Calculated properties

orthorhombic B2Fe4MnP (Fmmm, orthorhombic), Re(Mn) center, 1 in 4; PET-OMat-S (machine-learned potential); ΔE_sub: 1.62 eV
rhombohedral Al2Cu3Ni3 (R3m, rhombohedral), Pt(Cu) center (next to 4 Al, 1 Cu and 3 Ni), 1 in 12; DFT (r2SCAN); ΔE_sub: -0.91 eV
monoclinic lithium metaplumbate (C2/c, monoclinic), (010) facet, 13.9 Å film; hybrid DFT (HSE06); calculated band-gap energy: 2.62 eV
orthorhombic As7SbSc6Y2 (Imm2, orthorhombic); DFT (PBEsol); calculated band-gap energy: 0.00 eV
tetragonal Al2CoNi2Pt (P4mm, tetragonal); SOGGA; magnetic moment per atom: 0.24 μB/atom
K2Y4Cu4Se9 (C2/m), neutral K vacancy, 38-atom cell, from the pure elements; DFT (r2SCAN); defect formation energy: 3.04 eV
tetragonal Cu5Pt4 (I4/mmm, tetragonal), (001) facet, 3.8 Å film; hybrid DFT (HSE06); calculated band-gap energy: 0.00 eV
rhombohedral Al3MoSc2 (R-3m, rhombohedral), neutral Mo(Sc) center, 24-atom cell; DFT (r2SCAN); average outward displacement of the defect's nearest neighbors: -0.045 Å; largest host-atom relaxation distance: 0.128 Å
tetragonal AgHf2Pd3 (P4mm, tetragonal), neutral C(i) center, 24-atom cell; r2SCAN+SOC; mean density of states in a window of roughly ±0.4 eV centred on EF: 0.312 states/eV per atom
GaGeSbSe, Au(Ge) center in a sheet, 1 in 9; HSE12s; highest spin magnetic moment among all atomic sites: 0.164 μ_B
hexagonal trinickel silicide (P6_3/mmc, hexagonal), Pt(Ni) center, 1 in 18; rev-vdW-DF2 (remark: doubtful: it includes the strain energy of another functional's geometry); ΔE_sub: 0.22 eV
orthorhombic In2Sn5 (Immm, orthorhombic), (100) facet, 8.5 Å film; DFT (PBEsol) (remark: doubtful); mean density of states in a window of roughly ±0.2 eV centred on EF: 0.484 states/eV per atom
Mn2Fe3Co2 (C2/m), (110) surface, 7.6 Å film; DFT (r2SCAN); calculated band-gap energy: 0.00 eV
Mg2CaZnO4 (Pmm2); DFT (LDA) (remark: doubtful: it includes the strain energy of another functional's geometry); mixing energy relative to MgZnO2 and MgCaO2 in the Pmmn structure: 31.69 meV atom⁻¹
Fe2CoNi2 (R-3m), (10-11) surface, 8.6 Å film; BEEF-vdW; mean density of states in a window of roughly ±0.2 eV centred on EF: 1.010 states/eV per atom; spin polarization near EF: -69.48 %; highest spin magnetic moment among all atomic sites: 2.870 μ_B
rhombohedral AsBa2GePd6 (R-3m, rhombohedral); vdW-DF2; mean density of states in a window of roughly ±0.4 eV centred on EF: 0.363 states/eV per atom